r2SCAN+rVV10 predicts that Cs2BeTiTe4 in Fddd, orthorhombic has an electrons per atom (filled shells, Cs 5p) of 6.0, a band centre from the valence band top (filled shells, Cs 5p) of -8.51 eV, an electrons per atom (filled shells, Ti 3d) of 2.8, a band centre from the valence band top (filled shells, Ti 3d) of -1.71 eV, an electrons per atom (filled shells, Te 5s) of 1.7 and a band centre from the valence band top (filled shells, Te 5s) of -10.44 eV.
r²SCAN predicts that VIr3In2 in P4/mmm, tetragonal has an electrons per atom (filled shells, V 3d) of 3.7, a band centre from the Fermi level (filled shells, V 3d) of -2.73 eV, an electrons per atom (filled shells, Ir 5d) of 8.1, a band centre from the Fermi level (filled shells, Ir 5d) of -2.97 eV, an electrons per atom (filled shells, In 5s) of 1.0 and a band centre from the Fermi level (filled shells, In 5s) of -7.17 eV.
r²SCAN gives Zr3Ir2PdZn3 in P-62m, hexagonal an electrons per atom (filled shells, Zr 4d) of 3.2, a band centre from the Fermi level (filled shells, Zr 4d) of -2.57 eV, an electrons per atom (filled shells, Ir 5d) of 8.1, a band centre from the Fermi level (filled shells, Ir 5d) of -3.12 eV, an electrons per atom (filled shells, Pd 4d) of 9.5 and a band centre from the Fermi level (filled shells, Pd 4d) of -3.46 eV.
r²SCAN gives La4AuIn3 in P4/mmm, tetragonal an electrons per atom (filled shells, In 5s) of 1.2, a band centre from the Fermi level (filled shells, In 5s) of -5.27 eV, an electrons per atom (filled shells, In 5p) of 2.0 and a band centre from the Fermi level (filled shells, In 5p) of -1.39 eV.
r²SCAN gives BaIn7 in P4/mmm, tetragonal an electrons per atom (filled shells, Ba 5p) of 6.0, a band centre from the Fermi level (filled shells, Ba 5p) of -14.57 eV, an electrons per atom (filled shells, In 5s) of 1.1, a band centre from the Fermi level (filled shells, In 5s) of -5.63 eV, an electrons per atom (filled shells, In 5p) of 2.1 and a band centre from the Fermi level (filled shells, In 5p) of -3.14 eV.
r²SCAN predicts that Sc2S3 in Fddd has an electrons per atom (filled shells, Sc 3d) of 1.6, an electrons per atom (filled shells, S 3p) of 4.8 and a band centre from the valence band top (filled shells, S 3p) of -2.20 eV.
r²SCAN gives Ge64O in P-43m, cubic an electrons per atom (filled shells, Ge 4s) of 1.3, a band centre from the Fermi level (filled shells, Ge 4s) of -8.95 eV, an electrons per atom (filled shells, Ge 4p) of 2.6, a band centre from the Fermi level (filled shells, Ge 4p) of -3.46 eV, an electrons per atom (filled shells, O 2p) of 4.9 and a band centre from the Fermi level (filled shells, O 2p) of -3.60 eV.
r²SCAN predicts that KRaBP2O8 in Cc, monoclinic has an electrons per atom (filled shells, O 2p) of 5.1 and a band centre from the valence band top (filled shells, O 2p) of -2.54 eV.